Calculated properties

r2SCAN+rVV10 gives an isolated slab with 6 metal-atom layers built from bulk P42/nmc ZrO₂ in the (110) orientation (reference cell for hkl: 3.6 × 3.6 × 5.2 Å, adsorbate loading per face: 2 HF per 26 Å²) (remark: not checked against measurements; sensitive to the arrangement of H; the k-mesh can miss a band edge) a bulk-referenced electron affinity (average of the two surfaces) of 3.00 eV.